Calculated properties

When ordered TiSi0.5Ge1.5(1 0 0) (#5) (film thickness 6.4 Å) is calculated with PBE, the electronic DOS in a window of about ±0.2 eV centered on the Fermi energy is 0.691 states/eV per atom.
We ran SevenNet-0 (machine-learned potential) on ordered Zn0.5Cd0.5O (#115) (remark: doubtful: the cell and its end members may not have kept one structure) and found that its energy of mixing ΔE_mix (reference states: ZnO and CdO, both in space group F-43m) is 18.98 meV/atom.
We ran PBEsol on Ge1 Hf1 O6 Zn2 (#146) and found that its bulk modulus B0 is 212 GPa.
When Au1 Ga1 Li2(1 1 0) (#216) (film thickness 8.7 Å) is calculated with r2SCAN (remark: doubtful: it includes the strain energy of another functional's geometry), the surface energy σ is 0.86 J m-2.